DFT results

HfN3TaZr [C2/c]; PBEsol (remark: doubtful: the cell and its end members may not have kept one structure); excess enthalpy over a mechanical mixture of Immm Hf2TaN3 and Immm Zr2TaN3: -1.396 meV atom⁻¹